Within GGA-PBEsol, Bi11NiF36 [C2] is found to have a maximum local moment m_max of 1.90 Bohr magnetons, a net magnetization of 0.00 T and an E(lowest non-FM order) − E(FM) of -3 meV per magnetic atom.
Cd15IrO8Te8 [P1] was studied in r²SCAN, where its maximum local moment m_max equals 0.32 Bohr magnetons, its net magnetization equals 0.00 T and its E(lowest non-FM order) − E(FM) equals -6 meV per magnetic atom.